DFT results

We ran LAK ΔSCF on r2SCAN geometries on the O atom (of those within 4 Å) whose 1s level changes most at interstitial H (charge -1) in indium zinc oxide (amorphous, 2 In per 1 Zn) (remark: not checked against measurements; a learned potential made the glass; some sites may ionize in a larger cell; some sites aren't minima in HSE06; some sites include a lasting rearrangement of the glass; most sites probably have a lower form) and found that its 1σ spread of the O 1s core-level binding-energy shift over 33 sites is 0.38 eV.